First-principles data

Lu<sub>2</sub>Mn<sub>3</sub>Sb<sub>3</sub>O<sub>14</sub> in C2/m, no. 12
functional: r2SCAN+U
formation energy per atom: -2.31 eV atom⁻¹